[PBEsol] GeSc2Te4, 2D sheet: lowest zone-center optical phonon frequency (negative if imaginary) = 39.54 1/cm